[DFT-r2SCAN] Cs3TaTe2Po2 in Fmm2, #42: directionally averaged hole effective mass (harmonic mean) = 1.055 m₀
[DFT-HSE06] FeRu2In in R-3m, #166: net magnetic moment μ = 0.00 μ_B/atom